DFT results

At the SevenNet-0 (machine-learned potential) level, YZn₂Ga₂ (I4/mmm, no. 139) shows an atomic volume of 19 Å^3/atom.

According to DFT-PBEsol, the (110) In₂AsBi surface (I4̄2d, no. 122) (9.2 Å film) has a conduction band minimum below the vacuum level of 4.0 eV.

At the HISS level, a (101)-oriented slab of Ag₆Al (about 9 Å thick ({771} on the underlying cubic axes), with Cu for the outermost Ag) (remark: doubtful) shows an electronic DOS in a window of about ±0.2 eV centered on the Fermi energy of 0.236 states/eV per atom.

According to DFT-PBEsol, SrCa₂Pt₉ (C2/m, no. 12) has an electronic DOS in a window of about ±0.4 eV centered on the Fermi energy of 0.574 states/eV per atom.